Calculated properties

We ran B3LYP-D4/C-PCM on the first transition state in the aqueous cleavage of the B-O bond of [B(OH)F2-OSiH3]⁻ (a cluster model of borosilicate glass) by acid hydrolysis with H3O⁺ (3 further explicit waters, etchant at 1 mol/L, dissociative path; at this point: B-O breaks) and found that its B-O distance (bond to the leaving group) is 2.143 Å and its magnitude of the imaginary frequency is 99 cm-1.